Computed values

When GaInSeTe (space group P-6m2) is calculated with DFT-LDA (remark: doubtful: it includes the strain energy of another functional's geometry), the formation energy is -0.39 eV per atom.
When ordered InSb₀.₇₅P₀.₂₅ (space group P-43m) is calculated with r²SCAN, the formation energy is -0.24 eV per atom.
When Sn2HfRuO6 (space group C2/m) is calculated with SevenNet-0 (machine-learned potential), the formation energy is -1.73 eV per atom.
When RuZrSr₂O₆ (space group P4/mmm) is calculated with GGA-PBEsol, the formation energy is -2.63 eV per atom.
We ran SevenNet-0 (machine-learned potential) on TaWS₃Se (space group P3m1) (remark: doubtful: it includes the strain energy of another functional's geometry) and found that its formation energy is -0.84 eV per atom.
We ran DFT-LDA on BiSbS₃ (space group Cm) (remark: doubtful: it includes the strain energy of another functional's geometry) and found that its formation energy is -0.37 eV per atom.
We ran DFT-LDA on Ni₃MnB₂C₂ (space group P-6m2) and found that its formation energy is 0.24 eV per atom.
We ran PET-OMAD-S (machine-learned potential) on InCuAg₂ (space group P3m1) and found that its formation energy is 0.13 eV per atom.
When Hf₂LaKO₆ (space group Fm-3m) is calculated with MACE-MPA-0 (machine-learned potential), the formation energy is -3.37 eV per atom.
We ran rev-vdW-DF2 on NbFeSe₄ (space group P-6m2) and found that its formation energy is -0.55 eV per atom.
We ran AM05 on TaVN2 (space group P-6) (remark: doubtful: it includes the strain energy of another functional's geometry) and found that its formation energy is -1.14 eV per atom.
We ran GGA-PBEsol on Ba2ZrTiO6 (space group P4mm) and found that its formation energy is -3.30 eV per atom.
We ran r²SCAN+rVV10 on MoWSe₂Te₂ (space group P-6m2) (remark: doubtful: it includes the strain energy of another functional's geometry) and found that its formation energy is -0.38 eV per atom.
We ran LAK on WSnS4 (space group Imma) (remark: doubtful: it includes the strain energy of another functional's geometry) and found that its formation energy is -0.48 eV per atom.
When In₂BAlN₄ (space group Pm) is calculated with PET-OMat-S (machine-learned potential), the formation energy is -0.20 eV per atom.
We ran PET-OMAD-S (machine-learned potential) on Al₂GaIn₂As₅ (space group Cm) and found that its formation energy is -0.30 eV per atom.